{"compound": "orthorhombic Zr4TiVN6", "space_group": "Amm2", "method": "PET-OMat-S (machine-learned potential)", "VRH shear modulus G [GPa]": 119.6, "modulus of elasticity (Hill average) [GPa]": 306.7, "νH": 0.283, "polycrystalline P-wave velocity [km s⁻¹]": 7.623, "speed of sound (shear waves, polycrystal) [km s⁻¹]": 4.196, "elastic Debye temperature θD [K]": 623.0}
{"compound": "rhombohedral Fe6AlSi", "space_group": "R-3m", "method": "PET-OMat-S (machine-learned potential)", "VRH shear modulus G [GPa]": 75.09, "modulus of elasticity (Hill average) [GPa]": 195.8, "elastic tensor component C11 [GPa]": 312.6, "elastic tensor component C12 [GPa]": 109.2, "elastic tensor component C13 [GPa]": 73.37, "elastic tensor component C33 [GPa]": 357.3}
{"compound": "Mg3HgSe4", "space_group": "Pmm2", "method": "GGA-PBEsol", "VRH shear modulus G [GPa]": 14.68, "modulus of elasticity (Hill average) [GPa]": 39.99, "νH": 0.362, "polycrystalline P-wave velocity [km s⁻¹]": 3.860, "speed of sound (shear waves, polycrystal) [km s⁻¹]": 1.794}
{"compound": "hexagonal CaLiAs", "space_group": "P-6m2", "method": "GGA-PBEsol", "VRH shear modulus G [GPa]": 29.08, "modulus of elasticity (Hill average) [GPa]": 71.77, "elastic tensor component C11 [GPa]": 106.1, "elastic tensor component C12 [GPa]": 31.47, "elastic tensor component C13 [GPa]": 7.91}
{"compound": "rhombohedral Sn4GeTe5", "space_group": "R-3m", "method": "GGA-PBEsol", "VRH shear modulus G [GPa]": 31.93, "modulus of elasticity (Hill average) [GPa]": 78.59, "elastic tensor component C11 [GPa]": 88.87, "elastic tensor component C12 [GPa]": 18.65, "elastic tensor component C13 [GPa]": 37.36, "elastic tensor component C33 [GPa]": 72.93}
{"compound": "cubic NbMnRhAl", "space_group": "F-43m", "method": "r²SCAN", "VRH shear modulus G [GPa]": 120.0, "modulus of elasticity (Hill average) [GPa]": 305.2, "elastic tensor component C11 [GPa]": 383.3, "elastic tensor component C12 [GPa]": 142.8, "elastic tensor component C44 [GPa]": 119.8}
{"compound": "orthorhombic Cd2Hg2SSe2Te", "space_group": "Amm2", "method": "PET-OMat-S (machine-learned potential)", "VRH shear modulus G [GPa]": 13.74, "modulus of elasticity (Hill average) [GPa]": 37.09, "νH": 0.349, "polycrystalline P-wave velocity [km s⁻¹]": 3.062, "speed of sound (shear waves, polycrystal) [km s⁻¹]": 1.473, "elastic Debye temperature θD [K]": 157.1}
{"compound": "Ag2SnTiTe4", "space_group": "Fmm2", "method": "PET-OMat-S (machine-learned potential)", "VRH shear modulus G [GPa]": 4.53, "modulus of elasticity (Hill average) [GPa]": 12.92, "νH": 0.426, "polycrystalline P-wave velocity [km s⁻¹]": 2.567, "speed of sound (shear waves, polycrystal) [km s⁻¹]": 0.920, "elastic Debye temperature θD [K]": 95.46}
{"compound": "tetragonal MnFe2MgN", "space_group": "P4/mmm", "method": "LDA", "remark": "doubtful", "VRH shear modulus G [GPa]": 134.9, "modulus of elasticity (Hill average) [GPa]": 337.8, "elastic tensor component C11 [GPa]": 431.8, "elastic tensor component C12 [GPa]": 113.4, "elastic tensor component C13 [GPa]": 115.9, "elastic tensor component C33 [GPa]": 492.5}
{"compound": "CuHgTlTe3", "space_group": "Cm", "method": "r²SCAN", "VRH shear modulus G [GPa]": 16.32, "modulus of elasticity (Hill average) [GPa]": 43.35, "νH": 0.328, "polycrystalline P-wave velocity [km s⁻¹]": 2.977, "speed of sound (shear waves, polycrystal) [km s⁻¹]": 1.506, "elastic Debye temperature θD [K]": 157.1}
{"compound": "orthorhombic TaRh5", "space_group": "Cmmm", "method": "PET-OMat-S (machine-learned potential)", "VRH shear modulus G [GPa]": 126.7, "modulus of elasticity (Hill average) [GPa]": 323.6, "νH": 0.277, "polycrystalline P-wave velocity [km s⁻¹]": 5.578, "speed of sound (shear waves, polycrystal) [km s⁻¹]": 3.099, "elastic Debye temperature θD [K]": 420.6}
{"compound": "HfTiZr2Pt2Si6", "space_group": "Cm", "method": "SevenNet-l3i5 (machine-learned potential)", "VRH shear modulus G [GPa]": 44.59, "modulus of elasticity (Hill average) [GPa]": 121.1, "νH": 0.357, "polycrystalline P-wave velocity [km s⁻¹]": 5.026, "speed of sound (shear waves, polycrystal) [km s⁻¹]": 2.367, "elastic Debye temperature θD [K]": 309.5}
{"compound": "Mn5Ir", "space_group": "Cmmm", "method": "MACE-MPA-0 (machine-learned potential)", "VRH shear modulus G [GPa]": 96.58, "modulus of elasticity (Hill average) [GPa]": 239.2, "νH": 0.238, "polycrystalline P-wave velocity [km s⁻¹]": 5.093, "speed of sound (shear waves, polycrystal) [km s⁻¹]": 2.985, "elastic Debye temperature θD [K]": 431.3}
{"compound": "RhTeBr", "space_group": "P3m1", "method": "LDA", "VRH shear modulus G [GPa]": 17.41, "modulus of elasticity (Hill average) [GPa]": 44.95, "elastic tensor component C11 [GPa]": 103.9, "elastic tensor component C12 [GPa]": 38.89, "elastic tensor component C13 [GPa]": 23.25}
{"compound": "trigonal IrCo2", "space_group": "P-3m1", "method": "MACE-MPA-0 (machine-learned potential)", "VRH shear modulus G [GPa]": 137.0, "modulus of elasticity (Hill average) [GPa]": 349.1, "elastic tensor component C11 [GPa]": 492.2, "elastic tensor component C12 [GPa]": 178.4, "elastic tensor component C13 [GPa]": 135.6, "elastic tensor component C33 [GPa]": 444.8}
{"compound": "PtSi", "space_group": "P63/mmc", "method": "PET-OMat-S (machine-learned potential)", "VRH shear modulus G [GPa]": 56.99, "modulus of elasticity (Hill average) [GPa]": 153.8, "elastic tensor component C11 [GPa]": 210.1, "elastic tensor component C12 [GPa]": 148.7, "elastic tensor component C13 [GPa]": 96.86, "elastic tensor component C33 [GPa]": 477.1}
{"compound": "hexagonal HfTiAsP", "space_group": "P63mc", "method": "PET-MAD-S 1.6 (machine-learned potential)", "VRH shear modulus G [GPa]": 84.01, "modulus of elasticity (Hill average) [GPa]": 206.6, "elastic tensor component C11 [GPa]": 212.2, "elastic tensor component C12 [GPa]": 73.46, "elastic tensor component C13 [GPa]": 91.68, "elastic tensor component C33 [GPa]": 206.9}
{"compound": "tetragonal LiGaGeO4", "space_group": "I-4", "method": "GGA-PBEsol", "VRH shear modulus G [GPa]": 31.36, "modulus of elasticity (Hill average) [GPa]": 79.90, "elastic tensor component C11 [GPa]": 74.04, "elastic tensor component C12 [GPa]": 37.66, "elastic tensor component C13 [GPa]": 56.66}
{"compound": "tetragonal Hf2FeCo", "space_group": "P4/mmm", "method": "MACE-MPA-0 (machine-learned potential)", "VRH shear modulus G [GPa]": 69.78, "modulus of elasticity (Hill average) [GPa]": 179.9, "elastic tensor component C11 [GPa]": 247.0, "elastic tensor component C12 [GPa]": 96.74, "elastic tensor component C13 [GPa]": 90.02, "elastic tensor component C33 [GPa]": 232.3}
{"compound": "trigonal Ca2PdAu3In2", "space_group": "P3m1", "method": "MACE-MPA-0 (machine-learned potential)", "VRH shear modulus G [GPa]": 24.51, "modulus of elasticity (Hill average) [GPa]": 64.72, "elastic tensor component C11 [GPa]": 101.9, "elastic tensor component C12 [GPa]": 55.27, "elastic tensor component C13 [GPa]": 37.91, "elastic tensor component C33 [GPa]": 82.33}
{"compound": "SrAg3Ga2", "space_group": "P6/mmm", "method": "PET-OMat-S (machine-learned potential)", "VRH shear modulus G [GPa]": 22.81, "modulus of elasticity (Hill average) [GPa]": 60.51, "elastic tensor component C11 [GPa]": 86.25, "elastic tensor component C12 [GPa]": 42.67, "elastic tensor component C13 [GPa]": 40.85, "elastic tensor component C33 [GPa]": 103.4}
{"compound": "orthorhombic MgTi3Ir2NiIn2", "space_group": "Amm2", "method": "SevenNet-0 (machine-learned potential)", "VRH shear modulus G [GPa]": 19.95, "modulus of elasticity (Hill average) [GPa]": 56.86, "νH": 0.425, "polycrystalline P-wave velocity [km s⁻¹]": 4.073, "speed of sound (shear waves, polycrystal) [km s⁻¹]": 1.469, "elastic Debye temperature θD [K]": 194.1}
{"compound": "rhombohedral MoTi2NbN4", "space_group": "R3m", "method": "SevenNet-0 (machine-learned potential)", "VRH shear modulus G [GPa]": 73.55, "modulus of elasticity (Hill average) [GPa]": 201.1, "elastic tensor component C11 [GPa]": 375.4, "elastic tensor component C12 [GPa]": 207.4, "elastic tensor component C13 [GPa]": 205.9, "elastic tensor component C33 [GPa]": 295.4}
{"compound": "tetragonal TaPt7", "space_group": "I4/mmm", "method": "EAM (force field)", "VRH shear modulus G [GPa]": 43.10, "modulus of elasticity (Hill average) [GPa]": 121.9, "elastic tensor component C11 [GPa]": 261.4, "elastic tensor component C12 [GPa]": 219.0, "elastic tensor component C13 [GPa]": 225.2, "elastic tensor component C33 [GPa]": 282.1}
{"compound": "monoclinic CsCdGaP2", "space_group": "C2/m", "method": "PET-MAD-S 1.6 (machine-learned potential)", "VRH shear modulus G [GPa]": 12.31, "modulus of elasticity (Hill average) [GPa]": 32.42, "νH": 0.317, "polycrystalline P-wave velocity [km s⁻¹]": 3.220, "speed of sound (shear waves, polycrystal) [km s⁻¹]": 1.668, "elastic Debye temperature θD [K]": 182.4}
{"compound": "tetragonal HgZn4S3Se2", "space_group": "I-4m2", "method": "PET-MAD-S 1.6 (machine-learned potential)", "VRH shear modulus G [GPa]": 27.01, "modulus of elasticity (Hill average) [GPa]": 71.30, "elastic tensor component C11 [GPa]": 109.8, "elastic tensor component C12 [GPa]": 31.95, "elastic tensor component C13 [GPa]": 54.91, "elastic tensor component C33 [GPa]": 91.42}
{"compound": "triclinic Zn2HgTe3", "space_group": "P1", "method": "PET-OMat-S (machine-learned potential)", "VRH shear modulus G [GPa]": 17.72, "modulus of elasticity (Hill average) [GPa]": 45.90, "νH": 0.295, "polycrystalline P-wave velocity [km s⁻¹]": 2.973, "speed of sound (shear waves, polycrystal) [km s⁻¹]": 1.603, "elastic Debye temperature θD [K]": 174.1}
{"compound": "monoclinic Zr2GaSe4", "space_group": "P2/m", "method": "MACE-MPA-0 (machine-learned potential)", "VRH shear modulus G [GPa]": 19.23, "modulus of elasticity (Hill average) [GPa]": 44.15, "νH": 0.148, "polycrystalline P-wave velocity [km s⁻¹]": 2.996, "speed of sound (shear waves, polycrystal) [km s⁻¹]": 1.926, "elastic Debye temperature θD [K]": 212.6}
{"compound": "trigonal Sc4Sb2AsP", "space_group": "P-3m1", "method": "MACE-MPA-0 (machine-learned potential)", "VRH shear modulus G [GPa]": 47.21, "modulus of elasticity (Hill average) [GPa]": 116.9, "elastic tensor component C11 [GPa]": 117.9, "elastic tensor component C12 [GPa]": 38.00, "elastic tensor component C13 [GPa]": 58.40, "elastic tensor component C33 [GPa]": 129.0}
{"compound": "tetragonal CrRh2Ge", "space_group": "I4/mmm", "method": "MACE-MPA-0 (machine-learned potential)", "VRH shear modulus G [GPa]": 78.28, "modulus of elasticity (Hill average) [GPa]": 208.6, "maximum zone-centre phonon frequency ω_max of the modelled cell [cm^-1]": 264.0, "νH": 0.332, "polycrystalline P-wave velocity [km s⁻¹]": 5.604, "speed of sound (shear waves, polycrystal) [km s⁻¹]": 2.809}
{"compound": "tetragonal Zr2AuAl", "space_group": "I4/mmm", "method": "MACE-MPA-0 (machine-learned potential)", "VRH shear modulus G [GPa]": 48.98, "modulus of elasticity (Hill average) [GPa]": 128.5, "elastic tensor component C11 [GPa]": 147.1, "elastic tensor component C12 [GPa]": 81.99, "elastic tensor component C13 [GPa]": 96.01, "elastic tensor component C33 [GPa]": 199.0}
{"compound": "monoclinic C5H4I2OS2", "space_group": "C2/c", "method": "SevenNet-0+D3(BJ) (machine-learned potential)", "VRH shear modulus G [GPa]": 6.21, "modulus of elasticity (Hill average) [GPa]": 16.49, "νH": 0.328}